Computed values

We ran r2SCAN+rVV10 on a gain peak (mostly the umbrella of CH3 bonded to Si) in the infrared difference spectrum (after less before, reacting groups only, field normal to the surface, 20 cm-1 line width) of the step SiMe3(NMe2) → SiMe3* + NMe2* on bare (0001) surface of β-Si3N4 (in-plane cell area of 1.5 nm²) (remark: such values missed their lab check in r2SCAN+rVV10; the product may have lower forms) and found that its harmonic wavenumber is 1286 cm-1.
We ran rev-vdW-DF2 on the band of the up-and-down vibration of H bonded to three Ru (one mode per cell) at the reacting site after the step NH2* → NH* + H* (earlier: NH2 is adsorbed alone) on Ru(0001) with no preadsorbed species (in-plane cell area of 1.0 nm²) (remark: such values missed their lab check in r2SCAN+rVV10; the product may have lower forms) and found that its harmonic wavenumber is 1174 cm-1.
When the band of the antisymmetric deformation of CH3 bonded to three Mo (the higher in wavenumber of 2 such; one mode per cell) at the reacting site after the step AlMe2(OiPr) → AlMe(OiPr)* + Me* on Mo(110) with no preadsorbed species (in-plane cell area of 1.1 nm²) is calculated with DFT (PBEsol) (remark: such values missed their lab check in r2SCAN+rVV10; the product may have lower forms), the harmonic wavenumber is 1256 cm-1.
We ran r2SCAN+rVV10 on a loss peak (mostly the O-H stretch of OH bonded to Hf; the lower in wavenumber of 2 such) in the infrared difference spectrum (after less before, reacting groups only, field normal to the surface, 20 cm-1 line width) of the step Hf-O-H* + Ti(OMe)4 → Hf-O-Ti(OMe)3* + MeOH (earlier: HfCl4 binds at O-H and loses Cl as HCl, then H2O replaces the grafted group's Cl with OH, releasing HCl (three times)) on α-cristobalite SiO2(101) surface with 4.9 single silanol groups per nm² (in-plane cell area of 1.6 nm²) (remark: such values missed their lab check in r2SCAN+rVV10; the product may have lower forms) and found that its harmonic wavenumber is 3807 cm-1.
When a complex of a beryllium-for-gallium substitution and a sulfur-for-arsenic substitution in CuAu-I ordered InGaAs2 (P-4m2, #115) (In and Ga in alternate (001) planes (the real alloy is mostly random), charge 0, Cs symmetry, local vibrational mode: the 2nd highest of 3) is calculated with HSE06 at r2SCAN's lattice, the harmonic wavenumber (64-site cell, one k-point) is 432 cm-1.
We ran PBEsol at r2SCAN's lattice on a carbon-for-aluminum substitution in aluminium nitride (charge 0, Cs symmetry, local vibrational mode: the highest of 3) and found that its harmonic wavenumber is 1002 cm-1.
When the band of the antisymmetric deformation of CH3 bonded to Ga (mixed with the antisymmetric deformation of CH3 bonded to Al; 2 modes per cell) at the reacting site before the step AlMe2* → AlMe* + Me* (earlier: AlMe3 monomer dissociates at its bond to Me) on uncovered amorphous InGaZnO4 (in-plane cell area of 1.2 nm²) is calculated with DFT (PBEsol) (remark: such values missed their lab check in r2SCAN+rVV10; one small patch, and a learned potential made the glass), the harmonic wavenumber (intensity-weighted mean) is 1378 cm-1.
We ran rev-vdW-DF2 on the band of the bend of OH bonded to two Hf (mixed with the symmetric Hf-O stretch of OH bonded to two Hf; the 6th highest in wavenumber of 6 such; 2 modes per cell) on amorphous HfO2 slab bearing 6.7 OH per square nanometer of surface (in-plane cell area of 1.2 nm²) (remark: such values missed their lab check in r2SCAN+rVV10; one small patch, and a learned potential made the glass; less sure, as it couples to atoms that were held) and found that its harmonic wavenumber (intensity-weighted mean) is 452 cm-1.
We ran DFT (PBEsol) on a complex of a phosphorus-for-selenium substitution and a tantalum-for-tungsten substitution in 2H-tungsten(IV) selenide (2H polytype, at the measured lattice, charge 0, Cs symmetry, local vibrational mode: the 3rd highest of 3, mainly a stretch of Ta-P) and found that its harmonic wavenumber is 344 cm-1.
When a complex of a magnesium-for-indium substitution and a hydrogen interstitial in indium monophosphide (charge 0, C3v symmetry, local vibrational mode: the 3rd highest of 8, 2-fold degenerate) is calculated with RPBE at r2SCAN's lattice (remark: the cell may be too small), the harmonic wavenumber (64-site cell, one k-point) is 359 cm-1.
We ran DFT (PBEsol) on the band of the wag of GeH2 bonded to two Ge (one mode per cell) at the reacting site after the step Ge2H6(g) → Ge2H5* + H* (at the two atoms of one dimer (bare Si and bare Ge)) on pristine Si(001)(2×1) (in-plane cell area of 2.4 nm²) (remark: the product may have lower forms) and found that its harmonic wavenumber is 545 cm-1.
We ran PBEsol at r2SCAN's lattice on a complex of an aluminum-for-lanthanum substitution and a silicon-for-lanthanum substitution in hexagonal lanthanum sesquioxide (charge -1, C1 symmetry, local vibrational mode: the highest of 7, mainly a stretch of O-Al) (remark: its lab check passed, but had no case like this; the structure may be metastable in r2SCAN) and found that its harmonic wavenumber is 691 cm-1.
When Mg on Si's site next to interstitial F in 4H-SiC (P63mc) (4H polytype, charge +1, C1 but nearly Cs symmetry, local vibrational mode: the 2nd highest of 5, mostly of atoms other than the defect's F and Mg, in a phonon gap) is calculated with RPBE at r2SCAN's lattice (remark: its lab check passed, but had no case like this; the ground state's spin is unsure), the harmonic wavenumber is 682 cm-1.
When the band of the umbrella of CH3 bonded to Si (3 modes per cell) at the reacting site after the step Ge-H* + SiMe3(NMe2) → Ge-SiMe3* + HNMe2 on Ge(111) with 100% of its topmost atoms present as Ge–H (one H each) (in-plane cell area of 1.2 nm²) is calculated with rev-vdW-DF2 (remark: the product may have lower forms), the harmonic wavenumber (intensity-weighted mean) is 1238 cm-1.
When the band of the antisymmetric deformation of CH3 bonded to Si (2 modes per cell) at the reacting site after the step SiMe3(NMe2) → SiMe3* + NMe2* on W(110) with no preadsorbed species (in-plane cell area of 1.1 nm²) is calculated with DFT (PBEsol) (remark: such values missed their lab check in r2SCAN+rVV10; the product may have lower forms), the harmonic wavenumber (intensity-weighted mean) is 1367 cm-1.
When the band of the bend of CH bonded to two C and Rh (mixed with the C-C stretch of CH bonded to two C and Rh; the highest in wavenumber of 6 such; 2 modes per cell) at the reacting site before the step C5H5* + H* → CpH (earlier: CpH dissociates at a bond to H) on Rh(111) with no preadsorbed species (in-plane cell area of 1.0 nm²) is calculated with rev-vdW-DF2 (remark: such values missed their lab check in r2SCAN+rVV10), the harmonic wavenumber (intensity-weighted mean) is 1337 cm-1.